[r²SCAN] AlTiSiHfOx glass (Al:Ti:Si:Hf = 31:24:23:22) (remark: a learned potential made the glass): static dielectric constant = 11.9
[r²SCAN] amorphous Si33Ge26Se41 (remark: a learned potential made the glass): static dielectric constant = 11.6
[r²SCAN] amorphous Si73Zr12Ti9B6 oxide (remark: a learned potential made the glass): static dielectric constant = 5.43
[r²SCAN] silicon glass (mass density 2.262 g cm⁻³) (remark: a learned potential made the glass): static dielectric constant = 14.7
[r²SCAN] Ga–As–S glass (28 at.% Ga, 36 at.% As and 36 at.% S) (remark: a learned potential made the glass): static dielectric constant = 12.5
[r²SCAN] HfLuZrOx glass (Hf:Lu:Zr = 69:24:7) (remark: a learned potential made the glass): static dielectric constant = 18.9
[r²SCAN] Ge–Si–Te–Se glass (10 at.% Ge, 22 at.% Si, 24 at.% Te and 44 at.% Se) (remark: a learned potential made the glass): static dielectric constant = 8.65
[r²SCAN] amorphous In68Si19Ga13 oxide (remark: a learned potential made the glass): static dielectric constant = 14.2
[r²SCAN] SnInZnGaOx glass (Sn:In:Zn:Ga = 42:27:25:6) (remark: a learned potential made the glass): static dielectric constant = 14.4
[r²SCAN] Ge–Te–Se glass (32 at.% Ge, 29 at.% Te and 39 at.% Se) (remark: a learned potential made the glass): static dielectric constant = 13.8
[r²SCAN] Ge–Se–S glass (37 at.% Ge, 26 at.% Se and 37 at.% S) (remark: a learned potential made the glass): static dielectric constant = 9.53
[r²SCAN] hafnium zirconium silicon oxide glass (Zr/(Hf+Zr+Si) = 0.28, Si/(Hf+Zr+Si) = 0.16) (remark: a learned potential made the glass): static dielectric constant = 17.2